Calculated properties

formula & symmetry & system & theory & remark & surface energy σ [J m⁻²] \\
\hline
Fe8AuSe15 & P1 & (-111) surface & r²SCAN & - & 0.31 \\
TiMoPd6 & Pmm2 & (102) surface & r²SCAN & - & 2.00 \\
KNd2CuS4 & Cmcm & (130) surface & r2SCAN+rVV10 & may be polar & 0.83 \\
Pd8Te & I4/mmm & (100) surface & r²SCAN & - & 1.35 \\
(201) GaAg$_{2}$Sr surface & Pnma & - & r²SCAN & - & 0.75 \\
Pb7HfSn8Te16 & C2/m & (11-1) surface & r2SCAN+rVV10 & - & 0.43 \\
(10$\bar{1}$3) GaHf$_{4}$N$_{2}$ surface & P6$_{3}$/mmc & - & r²SCAN & - & 2.02 \\
(210) Al$_{2}$MgGeN$_{4}$ surface & Pmn2$_{1}$ & - & r2SCAN+rVV10 & - & 2.34 \\
(211) Ga$_{2}$Ni$_{6}$Gd$_{3}$ surface & Im$\bar{3}$m & - & r²SCAN & - & 1.60 \\
(211) VRu$_{2}$Ge surface & Fm$\bar{3}$m & - & r2SCAN+rVV10 & - & 2.50 \\
(101) Al$_{5}$Co$_{2}$Ta surface & I4/mmm & NM calculation & r²SCAN & - & 2.33 \\
(10$\bar{1}$1) Ta$_{4}$SiC$_{2}$ surface & P6$_{3}$/mmc & - & r²SCAN & - & 2.58 \\